compound  case  theory  result  experiment
γ′-Cu3Al  -  PBEsol  formation energy from the elements -0.2 eV/atom  Cu3Al (phase not stated): formation enthalpy -16.8 kcal/mol (298 K)
gray selenium (Se)  Sb substitutional, 1 in 27  PBE+D3(BJ)  unit-cell edge length a 4.090 Å; c-axis lattice parameter 5.114 Å; mean dopant–neighbour distance over the 2 closest atoms 2.654 Å; relative change in volume per atom -0.643 %  -